First-principles data

Q: What does r2SCAN+U give for orthorhombic GeMoO4 (Cmmm)?
A: The calculated density is 6.20 g/cm^3.

Experiment gives ZnS (zincblende, F-43m) a formation enthalpy of -205 kJ/mol (298 K).
Q: What does r2SCAN give for ZnS (P63/mmc)?
A: The ΔEf is -0.81 eV per atom.

Task: estimate the the study of a defect (r2SCAN, against HSE06's band edges) result for interstitial F in GaAl3O6 (P21).
Answer: defect formation energy for a midgap Fermi level, minimized over the allowed atomic chemical potentials 5.09 eV and mid-gap formation enthalpy ΔHf of the F interstitial (Δμ_F = 0 relative to the element) 2.13 eV

Q: What does r2SCAN give for monoclinic lanthanum hafnate (P21)?
A: The ΔEf is -3.81 eV per atom.

Task: estimate the HSE06 result for trigonal Ga4Se3S (P3m1).
Answer: theoretical smallest direct band-gap energy Eg,dir 2.39 eV, theoretical band gap with SOC 2.35 eV, calculated density 4.24 g/cm^3 and energy relative to competing phases 9 meV per atom

Task: estimate the r2SCAN+rVV10 result for the orthorhombic ScThO3(100) surface (Pnma).
Answer: E_vac − E_VBM 3.40 eV

Task: estimate the r2SCAN result for monoclinic Hf2O3S (P21/c).
Answer: bulk modulus B 155 GPa

Q: What does r2SCAN+U give for rhombohedral vanadium(II) phosphate (R-3m)?
A: The volume is 10.3 Å³/atom.